formula; space group; theory; remark; highest optical phonon frequency at Γ [cm^-1]
Mg14CoVO16; No. 47; r2SCAN+U; without LO-TO splitting; 635